Formula; Symmetry; System; observed; Method; Remark; Result
cubic elpasolite InKCs₂Cl₆; -; (1 1 0) facet, 15.4 Å slab; -; DFT (PBEsol); -; surface energy per unit area 0.15 J/m2
Al₃RhIr₂; P4/mmm, tetragonal; neutral aluminum on the iridium site, calculated in a cell of 24 atoms; -; DFT (PBEsol); -; near-Fermi-level density of states (DOS, window half-width ≈ 0.4 eV) 0.346 states/eV per atom
CuNbSe₂; P6₃mc, hexagonal; (112̄0) facet, 3.5 Å slab; -; DFT (PBEsol); -; near-Fermi-level density of states (DOS, window half-width ≈ 0.2 eV) 1.139 states/eV per atom
CdFrI₃; C2/m, monoclinic; (1 1 0) facet, 17.4 Å slab; -; HSE06 hybrid DFT; -; ionization potential (IP) 6.75 eV
SnS₂; R3̄m, rhombohedral; tin-site silicon (site 1 of 2), sublattice concentration 1/12; -; rVV10; -; ΔE_sub 0.22 eV
MoW₃Ge₂Si₆; C2/m, monoclinic; germanium-site aluminum, 25% Al doping; -; SOGGA; -; near-Fermi-level density of states (DOS, window half-width ≈ 0.4 eV) 0.205 states/eV per atom
GaN; P4₂/mnm, tetragonal; neutral vacancy on the gallium sublattice, calculated in a cell of 32 atoms; undoped GaN (hexagonal (C6v)): band gap = 3.5 eV (single crystal, direct); DD-RSH-CAM; doubtful; calculated largest eigenvalue gap in the neighborhood of the Fermi level 1.305 eV
Pt₇NiBa₄P₁₂; P1̄, triclinic; -; -; PET-OMat-S (machine-learned potential); -; "shear modulus (VRH average) 35.02 GPa; isotropic Young's modulus in the Voigt–Reuss–Hill (VRH) scheme 92.29 GPa; maximum zone-centre phonon frequency ω_max of the modelled cell 474.1 cm⁻¹; energy relative to the composition-weighted average of BaPt₂P₃ and BaNi₂P₃ in their P21/c forms 9.832 meV/atom; Poisson's ratio (Voigt–Reuss–Hill average) 0.318; polycrystalline longitudinal sound velocity 4.292 km/s"
TaMoO4; I41md; -; -; PET-OMat-S (machine-learned potential); doubtful: it relaxed to a cell whose proportions differ from the given one's by over 8%; bulk modulus B0 203 GPa
CoMnNbHf; F4̄3m, cubic; (1 1 0) facet, 4.3 Å slab; -; DFT (PBEsol); -; total magnetic moment per atom 0.27 Bohr magnetons per atom
2H-CuScO₂; P6₃/mmc, hexagonal; scandium-site molybdenum, sublattice concentration 1/8; -; DFT (PBEsol); -; ΔE_sub 5.84 eV
GdSF; P4/nmm, tetragonal; neutral vacancy on the gadolinium sublattice, calculated in a cell of 24 atoms; -; r2SCAN meta-GGA; doubtful; "M_tot per cell 51.56 μB; largest local spin magnetic moment μ_spin 6.990 μB"
anatase TiO₂; -; oxygen-site arsenic, sublattice concentration 1/20; -; r2SCAN+rVV10; doubtful: it includes the strain energy of another functional's geometry; ΔE_sub 7.84 eV
InPtRh₂; I4/mmm, tetragonal; -; -; r2SCAN+SOC; -; calculated Eg 0.00 eV
Na₂CsH₂F; Immm, orthorhombic; (0 1 0) facet, 4.6 Å slab; -; r2SCAN+rVV10; -; EA 0.42 eV
La₆SiGe₂Se₃; C2/m, monoclinic; neutral vacancy on the lanthanum sublattice (next to 1 Ge, 3 Se and 2 Si), calculated in a cell of 36 atoms; -; r2SCAN meta-GGA; -; calculated HOMO-LUMO energy gap ΔEHL 0.000 eV
ZnSnO₂; Pm, monoclinic; (0 1 0) facet, 8.5 Å slab; -; HSE06 hybrid DFT; -; calculated min. direct gap 2.052 eV
Ni₆PtFe₇; P4/mmm, tetragonal; -; -; HSE06 hybrid DFT; doubtful: it relaxed to a cell whose proportions differ from the given one's by over 8%; bulk modulus B0 170 GPa
PtLa₂Ge₃; Pmm2, orthorhombic; lanthanum-site strontium (next to 8 Ge and 4 Pt), sublattice concentration 1/8; -; BEEF-vdW; doubtful: it includes the strain energy of another functional's geometry; ΔE_sub 0.69 eV
MoW₄Ta; P2₁/m, monoclinic; neutral vacancy on the tungsten sublattice (next to 3 Mo and 5 W), calculated in a cell of 24 atoms; -; HSE06 hybrid DFT; -; near-Fermi-level density of states (DOS, window half-width ≈ 0.4 eV) 0.470 states/eV per atom
ZnV₄C₂S; P6̄m2, hexagonal; (112̄0) facet, 6.0 Å slab; -; N12; doubtful: it includes the strain energy of another functional's geometry; surface energy per unit area 2.48 J/m2
Sb₄S₂SeTe₃; Cm, monoclinic; -; -; r2SCAN+D3(BJ); -; hole conductivity effective mass (directional harmonic mean) 0.274 m_0
Au₃Pd₄Ta₂; C2/m, monoclinic; (1 0 0) facet, 8.4 Å slab; -; HSEsol; -; calculated Eg 0.00 eV
Pd6InSb; I4/mmm; -; -; r2SCAN meta-GGA; -; ΔEf -0.33 eV atom⁻¹